Calculated properties

Rb2MnI6 (space group Fm-3m); HISS; net magnetic moment μ: 0.33 μB/atom
(11-20)-oriented double perovskite CoFeLa2O6 surface (space group No. 148), slab thickness = 8.2 Å; r2SCAN; net magnetic moment μ: 0.63 μB/atom
(11-20)-oriented Cu6NiCo surface (space group No. 160), slab thickness = 6.2 Å; r2SCAN; net magnetic moment μ: 0.33 μB/atom
AgNiCo2 (space group No. 99); GAM; net magnetic moment μ: 1.03 μB/atom